First-principles data

Crystal; Symmetry; System; Functional; Remark; Barrier to splitting gaseous N2 in r2SCAN [eV]
MoFe2B4; Immm; (112) surface; r2SCAN; on (112), next to B and Fe; 1.53